Compound; Case; Method; Remark; ¹⁷O quadrupole coupling C_Q (eQV_zz/h) [MHz]; η (EFG)
a-InGaZnO4 (cooling rate 3 K/ps); "O atom (bonded to 1 In, 1 Ga and 1 Zn; 2.67 Å from the defect) at interstitial H (charge +1; as a hydroxyl; nearest metals Zn at 2.3 Å, Ga at 2.4 Å, In at 2.5 Å, In at 2.8 Å and Zn at 3.0 Å)"; r2SCAN; "such values missed their lab check; a learned potential made the glass; includes a lasting rearrangement of the glass; the sign means little, as η is near 1"; 3.82; 0.99